Within PBEsol, wolframite-type ScNbO4 (space group P2/c) is found to have a volume of 11.5 Å³/atom.
N at the O position (N_O) (next to 3 Mg and 3 Zn) in Mg2ZnO3 (space group P-3m1) (+3% equibiaxial strain in (0001) ∥ cubic {111}, replacing 1 in every 12) was studied in PBEsol, where its substitution energy equals 4.99 eV.
Within PW91, Cs2PdHgI3Cl3 (space group Fmm2) (remark: doubtful: the cell and its end members may not have kept one structure) is found to have an energy of mixing from Cs2PdHgCl6 and Cs2PdHgI6 in the I4/mmm structure of 18.93 meV/atom.
CoSbS (space group P213) was studied in PBE (remark: doubtful: it includes the strain energy of another functional's geometry), where its formation energy equals -0.35 eV/atom.
Within PBEsol, W3Ge2Si4 (space group C2/m) is found to have a shortest distance between two atoms of 2.581 Å.
Within r2SCAN, a neutral C vacancy (V_C) (next to 3 Ti and 3 W) in WTi3C4 (space group R-3m) (pure-element reservoirs, 32-atom supercell) is found to have a formation energy of 0.32 eV.
A neutral Mo vacancy in Mo2N (space group P63/mmc) (24-atom cell, Mo-rich) was studied in PBE, where its formation energy equals 2.38 eV.
Within r²SCAN+rVV10, O at the N position (O_N) (site 2 of 3) in TaNb3PN3 (space group Pm) (1-in-12 replacement) is found to have a density of states within about 0.4 eV of the Fermi level of 0.135 states/eV per atom.